HISS run on extra O atom at an interstitial site near the SiO2/Si3N4 interface, depth of 1.4 Å in amorphous Si3N4 from interface 2, 2 Si neighbor(s) in charge state +2, 2 Si neighbor(s) in charge state -2 (remark: one site in one model; includes a wider rearrangement of the stack; its depth differs with its charge; the same calculation in HSE06 missed its lab check) finished: +1/0 trap level above the valence band edge of amorphous Si3N4 = 1.08 eV